Calculated properties

Q: What does r2SCAN+rVV10 give for monoclinic KCuScCl6 in C2?
A: The effective mass of holes at an angle of 7° to [10−1] is 5.1 m_e and the hole effective mass along [010] is 34 m_e.

Task: estimate the r2SCAN+rVV10 result for orthorhombic Cs2Mg3SiAs4 in C222.
Answer: hole effective mass along [010] 0.64 m_e, hole mass along the a-axis 0.99 m_e and hole effective mass along the c axis 1.8 m_e

Q: What does DFT-r2SCAN give for RbLiOsO4 in I-4?
A: The hole effective mass in the ab plane is 17 m_e.

Q: What does r2SCAN+U+rVV10 give for Rb3LiCo2Br8 in P-3m1?
A: The hole effective mass in the ab plane is 4.0 m_e and the hole effective mass along the c axis is 19 m_e.

Q: What does DFT-r2SCAN give for BeZnSi2P4 in I-4?
A: The hole effective mass in the ab plane is 0.46 m_e and the hole effective mass along the c axis is 0.45 m_e.

Task: estimate the DFT-r2SCAN result for monoclinic Cs3HgF6 in P21/c.
Answer: hole effective mass along [010] 6.6 m_e and hole mass along the a-axis 7.2 m_e

Q: What does r2SCAN+rVV10 give for C6H9N5O4 in P-1?
A: The hole mass along the a-axis is 1.4 m_e.

Q: What does DFT-r2SCAN give for SrCu2O3 in Cmmm?
A: The hole mass along the a-axis is 0.63 m_e and the hole effective mass along [010] is 1.4 m_e.

Q: What does DFT-r2SCAN give for BaNiH6 in R-3m?
A: The hole effective mass in the ab plane is 2.2 m_e and the hole effective mass along the c axis is 0.62 m_e.

Task: estimate the r2SCAN+rVV10 result for SrLaAsO in Pmc21.
Answer: hole mass along the a-axis 0.16 m_e and hole effective mass along the c axis 0.60 m_e

Task: estimate the r2SCAN+U result for monoclinic MnV3O8 in C2.
Answer: hole effective mass along [010] 3.4 m_e and hole mass along the a-axis 3.7 m_e

Task: estimate the DFT-r2SCAN result for orthorhombic Ca4Ta2O9 in Pbcn.
Answer: hole effective mass along [010] 7.0 m_e, hole mass along the a-axis 23 m_e and hole effective mass along the c axis 30 m_e

Task: estimate the DFT-r2SCAN result for tetragonal CuBe2GaSe4 in I-42m.
Answer: hole effective mass in the ab plane 0.67 m_e and hole effective mass along the c axis 0.83 m_e

Q: What does DFT-r2SCAN give for K2Zr(BO3)2 in R-3m?
A: The hole effective mass in the ab plane is 1.2 m_e and the hole effective mass along the c axis is 30 m_e.

Q: What does r2SCAN+rVV10 give for Fr5H3Br2 in C2/m?
A: The hole effective mass at 7° from the a* axis is 2.7 m_e, the hole effective mass along [010] is 3.6 m_e and the effective mass of holes at 7° to the c-axis is 48 m_e.

Q: What does r2SCAN+rVV10 give for monoclinic CsSb2 in C2/m?
A: The hole effective mass along [010] is 0.19 m_e, the hole effective mass mh* at 8° from [100] is 0.40 m_e and the effective mass of holes at 8° to the ab-plane normal is 2.3 m_e.

Q: What does DFT-r2SCAN give for Rb2HPO3 in Pnma?
A: The hole effective mass along [010] is 3.5 m_e, the hole effective mass along the c axis is 4.5 m_e and the hole mass along the a-axis is 44 m_e.

Q: What does DFT-r2SCAN give for tetragonal Ag4MgF6 in P4/mnc?
A: The hole effective mass in the ab plane is 4.2 m_e and the hole effective mass along the c axis is 12 m_e.

Q: What does DFT-r2SCAN give for RbPbIF2 in Cmcm?
A: The hole mass along the a-axis is 0.84 m_e and the hole effective mass along the c axis is 1.0 m_e.

Task: estimate the DFT-r2SCAN result for monoclinic CsCrH4 in C2/m.
Answer: hole effective mass along the c axis 1.7 m_e and mh* (⊥ bc plane) 20 m_e

Task: estimate the r2SCAN+rVV10 result for trigonal ErInSnCl6 in P312.
Answer: hole effective mass in the ab plane 1.3 m_e and hole effective mass along the c axis 3.6 m_e

Q: What does DFT-r2SCAN give for monoclinic KNd2NbO6 in C2/m?
A: The hole effective mass along [010] is 1.5 m_e, the hole effective mass at 4° from the a* axis is 2.3 m_e and the effective mass of holes at 4° to the c-axis is 15 m_e.

Q: What does r2SCAN+rVV10 give for tetragonal Rb2MgCdBi2 in P-4m2?
A: The hole effective mass in the ab plane is 0.28 m_e and the hole effective mass along the c axis is 7.7 m_e.

Q: What does DFT-r2SCAN give for rhombohedral Ag4PbP10 in R3m?
A: The hole effective mass in the ab plane is 0.37 m_e and the hole effective mass along the c axis is 0.67 m_e.

Q: What does r2SCAN+rVV10 give for monoclinic CaSc2Te4 in P2/m?
A: The hole mass along the a-axis is 0.20 m_e, the hole effective mass along [010] is 0.35 m_e and the hole effective mass perpendicular to the ab plane is 1.1 m_e.

Q: What does r2SCAN+rVV10 give for hexagonal Ga3AlSe4 in P63mc?
A: The hole effective mass in the ab plane is 1.8 m_e and the hole effective mass along the c axis is 0.17 m_e.

Task: estimate the r2SCAN+rVV10 result for rhombohedral NaCaBr3 in R-3.
Answer: hole effective mass in the ab plane 4.9 m_e and hole effective mass along the c axis 1.3 m_e

Q: What does DFT-r2SCAN give for triclinic MgAl2Si6O16 in P1?
A: The effective mass of holes at an angle of 8° to [10−1] is 14 m_e and the hole effective mass at 28° from the a* axis is 19 m_e.

Task: estimate the r2SCAN+U result for tetragonal BiNiSbO6 in P42nm.
Answer: hole effective mass in the ab plane 16 m_e and hole effective mass along the c axis 4.8 m_e

Q: What does DFT-r2SCAN give for RbLi2Be2F7 in P21/c?
A: The hole effective mass along [010] is 8.0 m_e and the hole effective mass along the c axis is 14 m_e.

Task: estimate the DFT-r2SCAN result for K2CaCu6O2(AsO4)4 in C2.
Answer: hole effective mass along the c axis 12 m_e and mh* (⊥ bc plane) 24 m_e

Task: estimate the DFT-r2SCAN result for Tl2IrF6 in P-3m1.
Answer: hole effective mass in the ab plane 13 m_e